First-principles data

Hg2SnGeAs2P2 [C2, no. 5] (1/1 superlattice) was studied in PBEsol, where its E_form equals 0.0 eV/atom.